Calculated properties

crystal  space group  functional  anisotropy constant K from self-consistent PBE calculations [MJ/m³]  MAE per magnetic atom (PBE, self-consistent) [meV]
CrCl3  P63/mcm  PBE with spin-orbit coupling, self-consistent  -0.15  -0.093
KCrF4  P4/mbm  PBE with spin-orbit coupling, self-consistent  -0.13  -0.068
Ti2Co4SnSi  R-3m  PBE with spin-orbit coupling, self-consistent  0.21  0.033
K2ReBr2Cl4  I4/mmm  PBE with spin-orbit coupling, self-consistent  -1.90  -2.906